Task: estimate the DFT (r2SCAN) result for BaThPd2P2 (space group P63/mmc).
Answer: spectral bandwidth of optical hyperbolicity 0.00 eV, CIE 1976 a,b chroma 10, lightness index L* 75, redness (a*) 1, b* component in CIE L*a*b* color space 10 and flat-surface absorptance averaged over the solar spectrum 55 %

Task: estimate the DFT (r2SCAN) result for SrCu (space group #194).
Answer: spectral bandwidth of optical hyperbolicity 0.00 eV, CIE 1976 a,b chroma 18, lightness index L* 84, redness (a*) 1, b* component in CIE L*a*b* color space 18 and lowest plasma energy Ep over electric-field directions 3.95 eV

Q: What does DFT (r2SCAN) give for NbPd3In2 (space group P4/mmm)?
A: The spectral bandwidth of optical hyperbolicity is 0.00 eV, the CIE 1976 a,b chroma is 4, the lightness index L* is 75, the redness (a*) is -4, the b* component in CIE L*a*b* color space is -1 and the lowest plasma energy Ep over electric-field directions is 5.38 eV.

Task: estimate the r2SCAN+rVV10 result for BaTl6Bi (space group Fm-3m).
Answer: spectral bandwidth of optical hyperbolicity 0.00 eV, CIE 1976 a,b chroma 3, lightness index L* 88, redness (a*) 2, b* component in CIE L*a*b* color space -2 and lowest plasma energy Ep over electric-field directions 4.63 eV